DFT results

* Ru(C2H5)Cp(CO)2 adsorbed on Ru(10-15) precovered with 1.8 (Cp) per nm², surface cell area 1.69 nm²: rev-vdW-DF2 net charge of the adsorbed species by Bader analysis -0.67 e, adsorption-induced work function change -0.09 eV, largest harmonic frequency of the adsorbed species 3154 1/cm
* atomic Br adsorbed on Si-terminated Mo3Si(110) precovered with 20.7 Si per nm², 1.35 nm² cell: rev-vdW-DF2 (remark: the surface itself rearranges; the layer rearranges into a lower form than its reference; an adsorbed state may be short-lived; the layer is metastable) net charge of the adsorbed species by Bader analysis -0.63 e, adsorption-induced work function change 0.21 eV, largest harmonic frequency of the adsorbed species 184 1/cm
* IrF2* on Ir(100): rev-vdW-DF2 (remark: some starts fell apart, so it may be short-lived) net charge of the adsorbed species by Bader analysis -0.31 e, adsorption-induced work function change at a coverage of one adsorbate per 1.19 nm² 0.85 eV, largest harmonic frequency of the adsorbed species 578 1/cm